| Compound | Symmetry | System | Method | Remark | Isotropic hfcc a(³¹P) [MHz] | Dipolar ³¹P hyperfine coupling T (A∥ = A_iso + 2T) [MHz] |
|---|---|---|---|---|---|---|
| cubic GaP | - | oxygen–sulfur defect pair (O_P–S_P), charge +1, spin 1/2, about Cs symmetry, nucleus: P with 4 Ga at 2.35 to 2.37 Å, 2.37 Å from the atom with the most spin, mean of 2 alike | r2SCAN on HSE06 geometries | this charge is never the stable one; the isotropic part lacks core polarization | 137 | 25.5 |
| zinc-blende InP | F-43m | C on P's site next to P on In's site, charge 0, spin 1/2, about Cs symmetry, nucleus: P with 3 In at 2.56 to 2.58 Å and 1 P at 2.60 Å, with the most spin | r2SCAN on HSE06 geometries | the isotropic part lacks core polarization | 752 | 60.7 |